Simulation summary

r²SCAN predicts that La15In4Sn (P4/mmm) has an E_form of -0.42 eV atom⁻¹.

r²SCAN gives Lu(SeO3)F (P21/c) an E_form of -2.54 eV atom⁻¹.

r²SCAN gives MnRhPdZn (F-43m) an E_form of -0.52 eV atom⁻¹.

r²SCAN predicts that NbIrZn2 (Pmmn) has an E_form of -0.37 eV atom⁻¹.

r²SCAN predicts that PdAsO₄ (C2/c) has an E_form of -0.82 eV atom⁻¹.

r²SCAN predicts that Ba₂SrNb₅O₁₅ (P4/mbm) has an E_form of -3.13 eV atom⁻¹.

r2SCAN+U gives Ni15Ti4O24 (P-3m1) an E_form of -1.79 eV atom⁻¹.

r2SCAN+rVV10 gives Rb₂PBr₅ (I4mm) an E_form of -1.17 eV atom⁻¹.

r²SCAN gives BaSnNb₂O₈ (C2/m) an E_form of -2.68 eV atom⁻¹.

r2SCAN+U gives K2AgFeF6 (R-3) an E_form of -2.57 eV atom⁻¹.

r²SCAN gives La₃Fe₂ (C2/m) an E_form of 0.21 eV atom⁻¹.

r²SCAN predicts that Sr₃Au₆Sn₅ (Pmmn) has an E_form of -0.58 eV atom⁻¹.

r2SCAN+rVV10 gives C₁₂H₄F₆ (C2/c) an E_form of -0.55 eV atom⁻¹.

r²SCAN predicts that ScNiRhSn (F-43m) has an E_form of -0.69 eV atom⁻¹.

r²SCAN gives Ca₃Mg₃In₂ (P-62m) an E_form of -0.26 eV atom⁻¹.

r²SCAN predicts that V₆CrCo (Pm-3) has an E_form of -0.04 eV atom⁻¹.

r2SCAN+rVV10 gives K₂PbThTe₄ (P2/m) an E_form of -1.22 eV atom⁻¹.

r²SCAN gives Ir₂Sn₃ (C2/c) an E_form of -0.24 eV atom⁻¹.

r2SCAN+rVV10 predicts that Tl₃Mg₂SnCl₉ (P-3m1) has an E_form of -1.59 eV atom⁻¹.

r2SCAN+rVV10 predicts that Ca₆RuTe₂ (P-62m) has an E_form of -0.74 eV atom⁻¹.

r²SCAN predicts that SrPdGa2Ge (Cmcm) has an E_form of -0.67 eV atom⁻¹.

r²SCAN gives Sr3Zn4Sn4 (Immm) an E_form of -0.47 eV atom⁻¹.

r²SCAN predicts that BaSr₄Co₂N₄ (P4/ncc) has an E_form of -0.67 eV atom⁻¹.

r²SCAN gives DyCo₁₂B₆ (R-3m) an E_form of -0.25 eV atom⁻¹.

r²SCAN predicts that Sc₂MgPt₄In (P4/mmm) has an E_form of -1.07 eV atom⁻¹.

r2SCAN+rVV10 gives HgOsO₄ (C2/c) an E_form of -0.81 eV atom⁻¹.

r2SCAN+rVV10 gives Na₄Ac₃PuS₈ (R-3m) an E_form of -2.05 eV atom⁻¹.

r2SCAN+rVV10 gives Fr₅AuO₂Te (P4/mmm) an E_form of -1.13 eV atom⁻¹.

r²SCAN predicts that Mn₂FeGe (F-43m) has an E_form of -0.05 eV atom⁻¹.

r2SCAN+rVV10 predicts that Yb₂Te₅O₁₃ (P-1) has an E_form of -1.80 eV atom⁻¹.

r2SCAN+rVV10 predicts that Rb₂CuSbCl₆ (Fm-3m) has an E_form of -1.51 eV atom⁻¹.

r²SCAN gives Ba5Au2Ge2 (Cmce) an E_form of -0.69 eV atom⁻¹.